First-principles data

Formula & Symmetry & Method & Remark & Formation energy [eV/atom] \\
\hline
Li4Ba2Ca2SbAs3 & #8 & HSE06 & - & -1.1 \\
Li4BaP2 & R-3m & vdW-DF-cx & doubtful: it includes the strain energy of another functional's geometry & -0.8 \\
TaW3Si8 & Pmmm & MS-PBEl & - & -0.3 \\
Ir2CuAl & #225 & r2SCAN & - & -0.4 \\